With a collision-limit estimate on ωB97M(2)//PBE0-D3(BJ), we obtain for the gas-phase reaction SnH2(PMe3) → SnH2 + PMe3 (remark: not checked against measurements) a log10 of an upper bound on the high-pressure rate constant in s⁻¹ at 200 °C of 4.2, a log10 of an upper bound on the high-pressure rate constant in s⁻¹ at 300 °C of 6.4 and a log10 of an upper bound on the high-pressure rate constant in s⁻¹ at 400 °C of 7.9.

With a collision-limit estimate on r2SCAN-D4//PBE0-D3(BJ), we obtain for the gas-phase reaction NiBr2 → NiBr + Br (remark: not checked against measurements) a log10 of an upper bound on the high-pressure rate constant in s⁻¹ at 200 °C of -22.6, a log10 of an upper bound on the high-pressure rate constant in s⁻¹ at 300 °C of -15.8 and a log10 of an upper bound on the high-pressure rate constant in s⁻¹ at 400 °C of -11.0.

With a collision-limit estimate on ωB97M(2)//PBE0-D3(BJ), we obtain for the gas-phase reaction InH2(vinyl) → InH2 + vinyl (remark: not checked against measurements) a log10 of an upper bound on the high-pressure rate constant in s⁻¹ at 200 °C of -16.0, a log10 of an upper bound on the high-pressure rate constant in s⁻¹ at 300 °C of -10.1 and a log10 of an upper bound on the high-pressure rate constant in s⁻¹ at 400 °C of -5.9.

Calculations on the gas-phase reaction NbCl4(OtBu) → NbCl4 + OtBu with a collision-limit estimate on PBE0-D3(BJ) (remark: not checked against measurements) yield a log10 of an upper bound on the high-pressure rate constant in s⁻¹ at 200 °C of -16.0, a log10 of an upper bound on the high-pressure rate constant in s⁻¹ at 300 °C of -9.8 and a log10 of an upper bound on the high-pressure rate constant in s⁻¹ at 400 °C of -5.5.

With a collision-limit estimate on PBE0-D3(BJ), we obtain for the gas-phase reaction LaBr2 → LaBr + Br (remark: not checked against measurements; a ground state's spin is unsure) a log10 of an upper bound on the high-pressure rate constant in s⁻¹ at 200 °C of -33.9, a log10 of an upper bound on the high-pressure rate constant in s⁻¹ at 300 °C of -25.3 and a log10 of an upper bound on the high-pressure rate constant in s⁻¹ at 400 °C of -19.3.

Calculations on the gas-phase reaction [IrCl(CO)2]2 → 2 IrCl(CO)2 with a collision-limit estimate on ωB97M(2)//PBE0-D3(BJ) (remark: not checked against measurements) yield a log10 of an upper bound on the high-pressure rate constant in s⁻¹ at 200 °C of -7.4, a log10 of an upper bound on the high-pressure rate constant in s⁻¹ at 300 °C of -2.6 and a log10 of an upper bound on the high-pressure rate constant in s⁻¹ at 400 °C of 0.7.

With a collision-limit estimate on CCSD(T)//PBE0-D3(BJ), we obtain for the gas-phase reaction CH3Br → CH2Br + H (remark: not checked against measurements) a log10 of an upper bound on the high-pressure rate constant in s⁻¹ at 200 °C of -29.0, a log10 of an upper bound on the high-pressure rate constant in s⁻¹ at 300 °C of -20.8 and a log10 of an upper bound on the high-pressure rate constant in s⁻¹ at 400 °C of -15.1.

Calculations on the gas-phase reaction Si(OMe)3(dmp) → Si(OMe)3 + dmp (dmp: 3-dimethylaminopropyl) with a collision-limit estimate on PBE0-D3(BJ) (remark: not checked against measurements) yield a log10 of an upper bound on the high-pressure rate constant in s⁻¹ at 200 °C of -20.0, a log10 of an upper bound on the high-pressure rate constant in s⁻¹ at 300 °C of -12.8 and a log10 of an upper bound on the high-pressure rate constant in s⁻¹ at 400 °C of -7.7.

With a collision-limit estimate on CCSD(T)//PBE0-D3(BJ), we obtain for the gas-phase reaction Ti(SiH3)(NMe2)3 → Ti(SiH3)(NMe2)2 + NMe2 (remark: not checked against measurements) a log10 of an upper bound on the high-pressure rate constant in s⁻¹ at 200 °C of -20.4, a log10 of an upper bound on the high-pressure rate constant in s⁻¹ at 300 °C of -13.2 and a log10 of an upper bound on the high-pressure rate constant in s⁻¹ at 400 °C of -8.2.

Calculations on the gas-phase reaction Hf(OMe)4(OH2) → Hf(OMe)4 + H2O with a collision-limit estimate on ωB97M(2)//PBE0-D3(BJ) (remark: not checked against measurements; at the collision or kT/h limit) yield a log10 of an upper bound on the high-pressure rate constant in s⁻¹ at 400 °C of 13.1.

Calculations on the gas-phase reaction SiMe3(OH) → SiMe2(OH) + Me with a collision-limit estimate on PBE0-D3(BJ) (remark: not checked against measurements) yield a log10 of an upper bound on the high-pressure rate constant in s⁻¹ at 200 °C of -22.7, a log10 of an upper bound on the high-pressure rate constant in s⁻¹ at 300 °C of -15.5 and a log10 of an upper bound on the high-pressure rate constant in s⁻¹ at 400 °C of -10.4.

With a collision-limit estimate on r2SCAN-D4//PBE0-D3(BJ), we obtain for the gas-phase reaction GaCl3(NHMe2) → GaCl3 + HNMe2 (remark: not checked against measurements) a log10 of an upper bound on the high-pressure rate constant in s⁻¹ at 200 °C of 1.2, a log10 of an upper bound on the high-pressure rate constant in s⁻¹ at 300 °C of 4.2 and a log10 of an upper bound on the high-pressure rate constant in s⁻¹ at 400 °C of 6.3.

With a collision-limit estimate on ωB97M-V//PBE0-D3(BJ), we obtain for the gas-phase reaction W(NtBu)2(NH2)2 → W(NtBu)2(NH2) + NH2 (remark: not checked against measurements) a log10 of an upper bound on the high-pressure rate constant in s⁻¹ at 200 °C of -24.6, a log10 of an upper bound on the high-pressure rate constant in s⁻¹ at 300 °C of -17.1 and a log10 of an upper bound on the high-pressure rate constant in s⁻¹ at 400 °C of -11.9.

Calculations on the gas-phase reaction Hf(OMe)4(PMe3) → Hf(OMe)4 + PMe3 with a collision-limit estimate on ωB97M(2)//PBE0-D3(BJ) (remark: not checked against measurements) yield a log10 of an upper bound on the high-pressure rate constant in s⁻¹ at 200 °C of 11.9 and a log10 of an upper bound on the high-pressure rate constant in s⁻¹ at 300 °C of 12.9.

With a collision-limit estimate on ωB97M(2)//PBE0-D3(BJ), we obtain for the gas-phase reaction [AlEt3]2 → 2 AlEt3 (remark: not checked against measurements) a log10 of an upper bound on the high-pressure rate constant in s⁻¹ at 200 °C of 11.0 and a log10 of an upper bound on the high-pressure rate constant in s⁻¹ at 300 °C of 12.5.

With a collision-limit estimate on r2SCAN-D4//PBE0-D3(BJ), we obtain for the gas-phase reaction Ti(NMe2)3(OPh) → Ti(NMe2)3 + OPh (remark: not checked against measurements) a log10 of an upper bound on the high-pressure rate constant in s⁻¹ at 200 °C of -23.0, a log10 of an upper bound on the high-pressure rate constant in s⁻¹ at 300 °C of -15.5 and a log10 of an upper bound on the high-pressure rate constant in s⁻¹ at 400 °C of -10.3.

With a collision-limit estimate on PBE0-D3(BJ), we obtain for the gas-phase reaction ScCp2(SH) → ScCp2 + SH (remark: not checked against measurements) a log10 of an upper bound on the high-pressure rate constant in s⁻¹ at 200 °C of -22.6, a log10 of an upper bound on the high-pressure rate constant in s⁻¹ at 300 °C of -15.6 and a log10 of an upper bound on the high-pressure rate constant in s⁻¹ at 400 °C of -10.6.

With a collision-limit estimate on CCSD(T)//PBE0-D3(BJ), we obtain for the gas-phase reaction AuMe3(C2Me2) → AuMe3 + butyne (C2Me2: 2-butyne, butyne: 2-butyne) (remark: not checked against measurements) a log10 of an upper bound on the high-pressure rate constant in s⁻¹ at 200 °C of 9.3, a log10 of an upper bound on the high-pressure rate constant in s⁻¹ at 300 °C of 10.8 and a log10 of an upper bound on the high-pressure rate constant in s⁻¹ at 400 °C of 11.9.

Calculations on the gas-phase reaction Sn(vinyl)4 → Sn(vinyl)3 + vinyl with a collision-limit estimate on ωB97M(2)//PBE0-D3(BJ) (remark: not checked against measurements) yield a log10 of an upper bound on the high-pressure rate constant in s⁻¹ at 200 °C of -16.9, a log10 of an upper bound on the high-pressure rate constant in s⁻¹ at 300 °C of -10.6 and a log10 of an upper bound on the high-pressure rate constant in s⁻¹ at 400 °C of -6.2.

Calculations on the gas-phase reaction RhCp(CO)(thf) → RhCp(CO) + THF (thf: tetrahydrofuran) with a collision-limit estimate on r2SCAN-D4//PBE0-D3(BJ) (remark: not checked against measurements; the program warned about an electronic state; a ground state's spin is unsure) yield a log10 of an upper bound on the high-pressure rate constant in s⁻¹ at 200 °C of 8.0, a log10 of an upper bound on the high-pressure rate constant in s⁻¹ at 300 °C of 9.9 and a log10 of an upper bound on the high-pressure rate constant in s⁻¹ at 400 °C of 11.2.

With a collision-limit estimate on r2SCAN-D4//PBE0-D3(BJ), we obtain for the gas-phase reaction AsCl2(NiPr2) → AsCl2 + NiPr2 (remark: not checked against measurements) a log10 of an upper bound on the high-pressure rate constant in s⁻¹ at 200 °C of -4.4, a log10 of an upper bound on the high-pressure rate constant in s⁻¹ at 300 °C of -0.1 and a log10 of an upper bound on the high-pressure rate constant in s⁻¹ at 400 °C of 2.9.

Calculations on the gas-phase reaction [AlH2(vinyl)]2 → 2 AlH2(vinyl) with a collision-limit estimate on ωB97M(2)//PBE0-D3(BJ) (remark: not checked against measurements) yield a log10 of an upper bound on the high-pressure rate constant in s⁻¹ at 200 °C of 4.7, a log10 of an upper bound on the high-pressure rate constant in s⁻¹ at 300 °C of 7.3 and a log10 of an upper bound on the high-pressure rate constant in s⁻¹ at 400 °C of 9.1.

Calculations on the gas-phase reaction Mo(EtCp)2H2 → Mo(EtCp)H2 + EtCp with a collision-limit estimate on ωB97M(2)//PBE0-D3(BJ) (remark: not checked against measurements; far from the other functionals; a ground state's spin is unsure) yield a log10 of an upper bound on the high-pressure rate constant in s⁻¹ at 200 °C of -36.1, a log10 of an upper bound on the high-pressure rate constant in s⁻¹ at 300 °C of -25.6 and a log10 of an upper bound on the high-pressure rate constant in s⁻¹ at 400 °C of -18.3.

With a collision-limit estimate on ωB97M(2)//PBE0-D3(BJ), we obtain for the gas-phase reaction Sn(C5Me5)2 → Sn(C5Me5) + C5Me5 (remark: not checked against measurements) a log10 of an upper bound on the high-pressure rate constant in s⁻¹ at 200 °C of -7.2, a log10 of an upper bound on the high-pressure rate constant in s⁻¹ at 300 °C of -2.3 and a log10 of an upper bound on the high-pressure rate constant in s⁻¹ at 400 °C of 1.2.